Computed values

We ran hybrid DFT (HSE06) on the (100) surface of BaPtGe3 (space group I4mm) (6.8 Å film) (remark: doubtful: it includes the strain energy of another functional's geometry) and found that its surface energy is 0.79 J/m².
We ran DFT-PBEsol on the (110) surface of Hf5Fe4Al (space group P4/mmm) (slab thickness = 8.8 Å) and found that its surface energy is 2.19 J/m².
We ran CHGNet 0.3.0 (machine-learned potential) on the (001) surface of AgFeO2 (space group C2/c) (slab thickness = 5.0 Å) and found that its surface energy is 0.36 J/m².
We ran PET-OMAD-S (machine-learned potential) on the (010) surface of Au6AgIn3 (space group P2_1/m) (slab thickness = 4.6 Å) and found that its surface energy is 0.81 J/m².
We ran rev-vdW-DF2 on the (100) surface of LaPdCuSn2 (space group P4/nmm) (slab thickness = 6.7 Å) (remark: doubtful: it includes the strain energy of another functional's geometry) and found that its surface energy is 1.11 J/m².
When the (010) surface of Mg2CdS2Se (space group Cmc21) (7.1 Å film) is calculated with DFT (LDA) (remark: doubtful: it includes the strain energy of another functional's geometry), the surface energy is 0.54 J/m².
We ran DFT-PBEsol on the (100) surface of BaAg2Zn2 (space group I4/mmm) (slab thickness = 4.7 Å) and found that its surface energy is 0.74 J/m².
When the (11-20) surface of MgBe2P2 (space group P-3m1) (slab thickness = 5.4 Å) is calculated with LAK (remark: doubtful: it includes the strain energy of another functional's geometry), the surface energy is 0.93 J/m².
When the (001) surface of Zr2InN (space group Cmcm) (slab thickness = 9.2 Å) is calculated with r²SCAN+SOC (remark: doubtful: it includes the strain energy of another functional's geometry), the surface energy is 1.29 J/m².
When the (101) surface of tetragonal Ag2CdI4 (space group I-42m) (slab thickness = 17.0 Å) is calculated with DFT (LDA) (remark: doubtful: it includes the strain energy of another functional's geometry), the surface energy is 0.16 J/m².
When the (100) surface of WSi2C3 (space group Imm2) (slab thickness = 4.6 Å) is calculated with optB88-vdW (remark: doubtful: it includes the strain energy of another functional's geometry), the surface energy is 2.09 J/m².
When the (010) surface of CsClF2 (space group Pnnm) (slab thickness = 7.6 Å) is calculated with r²SCAN+D3(BJ)-ATM, the surface energy is 0.14 J/m².
We ran hybrid DFT (HSE06) on the (100) surface of RbMgSb (space group P4/nmm) (slab thickness = 12.1 Å) and found that its surface energy is 0.42 J/m².
We ran r²SCAN+SOC on the (10-11) surface of RuIr2Si2 (space group P-3m1) (slab thickness = 11.4 Å) (remark: doubtful: it includes the strain energy of another functional's geometry) and found that its surface energy is 2.14 J/m².
When the (100) surface of IrRh3 (space group I4/mmm) (slab thickness = 5.7 Å) is calculated with hybrid DFT (HSE06) (remark: doubtful: it includes the strain energy of another functional's geometry), the surface energy is 2.84 J/m².
We ran DFT-PBEsol on the (11-20) surface of YZrHCl (space group R3m) (slab thickness = 7.0 Å) and found that its surface energy is 0.76 J/m².
When the (110) surface of α-ThCl4 (slab thickness = 9.1 Å) is calculated with DFT-PBEsol, the surface energy is 0.21 J/m².
We ran r²SCAN+SOC on the (100) surface of orthorhombic perovskite CaHfS3 (slab thickness = 3.5 Å) (remark: doubtful: it includes the strain energy of another functional's geometry) and found that its surface energy is 1.05 J/m².
We ran optB88-vdW on the (100) surface of Pt4Cu3Sn (space group I4/mmm) (slab thickness = 10.0 Å) (remark: doubtful: it includes the strain energy of another functional's geometry) and found that its surface energy is 1.67 J/m².
When the (11-20) surface of delafossite ScCuO2 (space group R-3m) (slab thickness = 8.0 Å) is calculated with DFT (r2SCAN), the surface energy is 1.23 J/m².
We ran DFT (r2SCAN) on the (100) surface of MnFe2Ni (space group I4/mmm) (5.2 Å film) (remark: doubtful: it includes the strain energy of another functional's geometry) and found that its surface energy is 2.01 J/m².
We ran hybrid DFT (HSE06) on the (110) surface of CaSn2S3 (space group I4/mmm) (8.6 Å film) (remark: doubtful: the reference from which the result counts may be unsound) and found that its surface energy is 0.29 J/m².
When the (10-10) surface of LaPdAg2In4 (space group R-3m) (6.7 Å film) is calculated with MACE-MPA-0 (machine-learned potential), the surface energy is 0.70 J/m².
When the (010) surface of InAlTe3 (space group Cc) (slab thickness = 19.3 Å) is calculated with hybrid DFT (HSE06), the surface energy is 0.30 J/m².
We ran DFT (LDA) on the (010) surface of TaAu5 (space group Amm2) (8.4 Å film) (remark: doubtful: it includes the strain energy of another functional's geometry) and found that its surface energy is 1.96 J/m².
When the (110) surface of In3Se4 (space group C2/m) (11.4 Å film) is calculated with SCAN+rVV10 (remark: doubtful: it includes the strain energy of another functional's geometry), the surface energy is 0.34 J/m².
We ran r²SCAN+SOC on the (100) surface of CaZnPtGe2 (space group I-4m2) (slab thickness = 4.2 Å) and found that its surface energy is 0.87 J/m².
When the (010) surface of CoAsS (space group Pmn21) (4.5 Å film) is calculated with DFT (r2SCAN), the surface energy is 1.90 J/m².
We ran DFT (r2SCAN) on the (110) surface of YRhPdZn (space group F-43m) (slab thickness = 9.1 Å) and found that its surface energy is 1.13 J/m².
When the (110) surface of NaCl-type RaO (slab thickness = 22.1 Å) is calculated with SCAN+rVV10 (remark: doubtful: it includes the strain energy of another functional's geometry), the surface energy is 0.82 J/m².
We ran DFT (LDA) on the (11-20) surface of Cu2Al3 (space group P-3m1) (slab thickness = 4.1 Å) (remark: doubtful: it includes the strain energy of another functional's geometry) and found that its surface energy is 1.41 J/m².
When the (010) surface of ordered Cd0.8Hg0.2Se0.2Te0.8 (space group Imm2) (slab thickness = 11.4 Å) is calculated with optB88-vdW (remark: doubtful: it includes the strain energy of another functional's geometry), the surface energy is 0.37 J/m².